Simulation summary

Crystal & System & Method & Remark & Dissociation energy at 0 K [eV] \\
\hline
gas-phase dissociation Zn(NMe2)2⁺ → Zn(NMe2) + NMe2⁺ & - & ωB97M-V//ωB97X-D3(BJ) & not checked against measurements; a ground state's spin is unsure; the ion is taken intact, though it has a lower isomer & 4.38 \\
gas-phase dissociation SiF4(thf)⁺ (in loosely held pieces) → SiF3(thf)⁺ + F & thf: tetrahydrofuran & ωB97M-V//ωB97X-D3(BJ) & not checked against measurements & 2.45 \\